We ran r²SCAN on orthorhombic manganese(II) sulfide (Cmc2_1) (+1.5% uniaxial deformation along [100]) and found that its magnetic moment is 0.0 μB/atom. When monoclinic RbK5Cl6 (rubidium potassium chloride) (C2/m) is calculated with LDA, the calculated smallest direct gap is 4.767 eV. When tetragonal molybdenum dioxide is calculated with MACE-MPA-0 (machine-learned potential), the elastic constant C44 is 66.82 GPa and the Poisson's ratio (Hill average) is 0.359. We ran GGA-PBEsol on trigonal NbCrCN (P3m1) and found that its formation energy is -0.5 eV/atom.